Simulation summary

- a free-standing (111) film of 6 cation layers cut from polar orthorhombic (Pca21) Hf0.5Zr0.5O2, polar axis c, Hf and Zr in alternate planes, with 1 × (OH⁻ added on the positive face and H⁺ added on the negative face), doped with 1 Ge for Hf per 45 Å² cell, dopants in the outermost cation layer at the polarization's negative face: LDA on r²SCAN+rVV10 geometries (remark: the same calculation in r2SCAN+rVV10 missed its lab check; includes a lasting rearrangement of the host) Ge segregation energy from the middle of the slab, negative values favourable -0.586 eV per Ge
- unsupported (101) nanosheet comprising 6 cationic layers of t-ZrO<sub>2</sub> (P42/nmc), indexed on a 3.6 × 3.6 × 5.2 Å cell, with 2 H2O taken up on each face, doped with 1 Ge for Zr per 45 Å² cell, dopants in the outermost cation layer: LDA on r²SCAN+rVV10 geometries (remark: the same calculation in r2SCAN+rVV10 missed its lab check) Ge segregation energy from the middle of the slab, negative values favourable -0.589 eV per Ge